Compound & Symmetry & System & Theory & avg. NN distance rNN [Å] & Slab thickness between the outermost nuclei [Å] & Closest atom–atom distance [Å] \\
\hline
Hf2Zn3 & Cmcm & (001) facet, thickness t = 8.4 Å & r²SCAN & 2.637 & 6.604 & 2.393 \\
SrInN & P4/nmm & (100) facet, thickness t = 5.8 Å & r²SCAN & 2.191 & 4.537 & 2.022 \\